First-principles data

We ran harmonic transition-state theory on rev-vdW-DF2 on the reaction CH3CH2OH* → CH3CH2O* + H* on Rh(111) precovered with 1.9 (MeCp) per nm² (1.57 nm² cell) (remark: this method missed its lab check on clean surfaces' barriers) and found that its log10 of the forward rate constant in s⁻¹ (200 °C) is 8.0, its log10 of the forward rate constant in s⁻¹ (300 °C) is 8.8, its log10 of the forward rate constant in s⁻¹ (400 °C) is 9.3 and its log10 of the backward rate constant in s⁻¹ (300 °C, per site at unit coverages) is 7.1.
We ran harmonic transition-state theory on r2SCAN+rVV10//rev-vdW-DF2 on the reaction CH2CH(CH2)O* + O* → CH2CH(CH)O* + OH* on the Ir(100) surface (remark: the same calculation in rev-vdW-DF2 missed its lab check on barriers) and found that its log10 of the forward rate constant in s⁻¹ (200 °C, per site at unit coverages) is 3.4, its log10 of the forward rate constant in s⁻¹ (300 °C, per site at unit coverages) is 5.1, its log10 of the forward rate constant in s⁻¹ (400 °C, per site at unit coverages) is 6.2 and its log10 of the backward rate constant in s⁻¹ (300 °C, per site at unit coverages) is 3.5.
We ran harmonic transition-state theory on optB88-vdW//rev-vdW-DF2 on the reaction N2H4* → NH2NH* + H* on Ru(10-15) precovered with 1.2 DMPD per nm² (1.69 nm² cell, dmpd: 2,4-dimethylpentadienyl) (remark: the same calculation in rev-vdW-DF2 missed its lab check on clean surfaces' barriers) and found that its log10 of the forward rate constant in s⁻¹ (200 °C) is 9.0, its log10 of the forward rate constant in s⁻¹ (300 °C) is 9.7, its log10 of the forward rate constant in s⁻¹ (400 °C) is 10.3 and its log10 of the backward rate constant in s⁻¹ (300 °C, per site at unit coverages) is 3.8.